{"compound": "Ba2Ca2Ni3C5", "space_group": "C2/m", "system": "(20-1) face, Ba termination above Ni", "method": "r2SCAN meta-GGA", "work function Φ [eV]": 2.2}
{"compound": "Mg3Ir3Si8", "space_group": "F-43m", "system": "(111) face, Mg termination above 6 Si", "method": "r2SCAN meta-GGA", "work function Φ [eV]": 3.6}
{"compound": "Zn2GeAs3", "space_group": "Cc", "system": "(010) surface, ending in Zn2As2 over ZnGeAs2", "method": "r2SCAN meta-GGA", "work function Φ [eV]": 4.7}
{"compound": "LaNi4Rh", "space_group": "Cmmm", "system": "(110) face, Ni termination above NiRh", "method": "r2SCAN meta-GGA", "work function Φ [eV]": 4.9}
{"compound": "Co2FeAl", "space_group": "P4/mmm", "system": "(100) face, FeAl termination above 2 Co", "method": "r2SCAN meta-GGA", "work function Φ [eV]": 3.8}
{"compound": "tungsten", "space_group": "Pm-3n", "system": "(111) face, W termination above 3 W", "method": "r2SCAN meta-GGA", "work function Φ [eV]": 4.2, "measured": "W (Im-3m): work function 4.4 eV (single crystal, (111) face, clean surface)"}
{"compound": "CaCu5-type LaCu5", "system": "(0001) face, 3 Cu termination above LaCu2", "method": "r2SCAN meta-GGA", "work function Φ [eV]": 4.6}
{"compound": "Ba3MgIr2O9", "space_group": "P63/mmc", "system": "(0001) surface, ending in Mg over BaO3", "method": "r2SCAN meta-GGA", "work function Φ [eV]": 2.5}
{"compound": "Th2Ag", "space_group": "I4/mcm", "system": "(110) surface, ending in half a plane of Th over 2 Th", "method": "r2SCAN meta-GGA", "work function Φ [eV]": 3.1}
{"compound": "η-carbide-type Ti4Ir2O", "system": "(100) face, a half-occupied layer of Ti termination above Ti", "method": "r2SCAN meta-GGA", "work function Φ [eV]": 3.7}
{"compound": "yttrium dodecaboride", "space_group": "Fm-3m", "system": "(110) face, a half-occupied layer of YB2 termination above 5 B", "method": "r2SCAN meta-GGA", "work function Φ [eV]": 3.6, "measured": "YB12 (Fm-3m): work function 4.59 eV (298 K)"}
{"compound": "YIrSn", "space_group": "Pnma", "system": "(210) surface, ending in Ir over Y", "method": "r2SCAN meta-GGA", "work function Φ [eV]": 3.8}